| crystal | symmetry | system | method | result |
|---|---|---|---|---|
| Ta2Ru3Co3 | #47 | +6.75% shear deformation between [010] and [100] | r²SCAN+rVV10 | density of states within about 0.2 eV of the Fermi level 0.984 states/eV per atom |
| MgSnO3 | #155 | +2.4% uniaxial deformation along [11-20] | PET-OMat-S (machine-learned potential) | energy relative to the unstrained cell 4.084 meV/atom; uniaxial stress, positive in tension 4.694 GPa |